Calculated properties

[GLLB-SC] Ca4HgSTe4 (Immm): hole mass (harmonic mean over directions) = 0.382 m_e
[r2SCAN] CdCs2Se2 (Ibam) (remark: doubtful): hole mass (harmonic mean over directions) = 1.627 m_e
[r²SCAN+rVV10] C4HN5 (P2_1/c): hole mass (harmonic mean over directions) = 5.160 m_e
[rev-vdW-DF2] gallium monosulfide (R-3m), +1% biaxial strain in the (10-10) plane: hole mass (harmonic mean over directions) = 0.395 m_e, energy relative to the unstrained cell = 0.722 meV/atom, mean in-plane stress, positive in tension = 0.715 GPa